Computed values

| formula | space group | system | method | result |
|---|---|---|---|---|
| PtCoNiSi6 | I4mm | - | MACE-MPA-0 (machine-learned potential) | bulk modulus 160 GPa |
| tetragonal cesium rubidium tin bromide CsRbSn2Br6 | P4/mmm | biaxial ε_∥ = +2%, (100) plane | r²SCAN | volume 41.0 Å³ per atom |